Computed values

| crystal | space group | case | functional | remark | formation energy [eV] |
|---|---|---|---|---|---|
| PuAl2 | Fd-3m, cubic | neutral Al(Pu) center, in the plutonium-rich limit, using a cell of 24 atoms | r2SCAN | - | 2.12 |
| SbGaTe3 | P-1, triclinic | neutral Sb(Te) center (site 2 of 3), 30-atom simulation cell, with respect to the elemental phases | r2SCAN+D3(BJ) | - | 0.88 |
| Sr2TiTaO6 | Fm-3m, cubic | neutral N(i) center, 30-atom simulation cell, with respect to the elemental phases | PBEsol | - | 7.14 |
| Pd12InSb3 | P4/mmm, tetragonal | neutral In(Pd) center (site 4 of 5), 32-atom simulation cell, with respect to the elemental phases | MACE-MPA-0 (machine-learned potential) | - | 0.18 |
| In6N2P3Sb | Pm, monoclinic | neutral V(N) center (site 2 of 2), 24-atom simulation cell, with respect to the elemental phases | HSE06 | doubtful: it includes the strain energy of another functional's geometry | 0.60 |
| Ba3MgTaNbO9 | P3m1, trigonal | neutral Nb(i) center, 30-atom simulation cell, with respect to the elemental phases | LDA | doubtful: it includes the strain energy of another functional's geometry | 6.21 |
| Ga4Al3P4As3 | Imm2, orthorhombic | neutral V(Ga) center (site 3 of 4), 28-atom simulation cell, with respect to the elemental phases | PET-MAD-S 1.6 (machine-learned potential) | - | 4.15 |
| Ti6CSb2 | P-62m, hexagonal | neutral V(Sb) center, 27-atom simulation cell, with respect to the elemental phases | r2SCAN | - | 3.44 |
| Cd3Hg3S5Te | P3m1, trigonal | neutral Cd(i) center, 36-atom simulation cell, with respect to the elemental phases | WC | doubtful: it includes the strain energy of another functional's geometry | 0.82 |
| Tl2BiAsTe4 | P2/m | neutral Tl vacancy (site 2 of 2), 32-atom cell, from the pure elements | r2SCAN+rVV10 | doubtful: the cell's symmetry or starting geometry may have kept it from a lower structure | 0.98 |
| RhCu | I41/amd, tetragonal | neutral Rh(Cu) center, in the copper-rich limit, using a cell of 32 atoms | PET-MAD-S 1.6 (machine-learned potential) | - | -0.06 |
| TiRuSi | Pnma, orthorhombic | neutral Li(i) center, 24-atom simulation cell, with respect to the elemental phases | rMS-RPBEl | doubtful: it includes the strain energy of another functional's geometry | 2.57 |
| Hf3Ta3NbC7 | P1, triclinic | neutral V(Ta) center (site 3 of 3), 28-atom simulation cell, with respect to the elemental phases | r2SCAN | - | 5.97 |
| TiCu3S4 | I-42m, tetragonal | neutral V(Cu) center (site 2 of 2), 32-atom simulation cell, with respect to the elemental phases | optPBE-vdW | doubtful: it includes the strain energy of another functional's geometry | 1.27 |
| W2Fe3P | P63/mmc | neutral Fe-on-P antisite, 36-atom cell, from the pure elements | optPBE-vdW | doubtful: it includes the strain energy of another functional's geometry | 0.87 |
| GaBP2 | Pmc21, orthorhombic | neutral Ga(i) center, 32-atom simulation cell, with respect to the elemental phases | MS1 | doubtful: it includes the strain energy of another functional's geometry | 3.98 |